Fe4RhIr3 (Pmmm, no. 47); DFT (r2SCAN); volume: 13.3 Å³ per atom
Ni6Ga2H (Fm-3m, no. 225); DFT (r2SCAN); plasma frequency: 3.22 eV; rms Fermi velocity: 2.37 ×10⁵ m/s; resistivity times mean free path: 13.6 ×10⁻¹⁶ Ω m²; spin polarisation of current: -7 %